Calculated properties

Formula, Space group, observed, Method, Formation energy [eV/atom]
monoclinic RuNiLaNaO6, "Pc, No. 7", -, r2SCAN+U, -1.96
hexagonal RhThAs, "P63mc, No. 186", -, DFT-PBE, -1.18
Lu2MoO6, I-42m, -, DFT-r2SCAN, -3.09
Bi2O3, Pnma, Bi2O3 (P21/c): formation enthalpy -577 kJ/mol (298 K), r2SCAN+rVV10, -1.30